DFT results

Within DFT-r2SCAN, SbO2F [C2/c] is found to have a cell volume per atom of 12.6 Å³ per atom.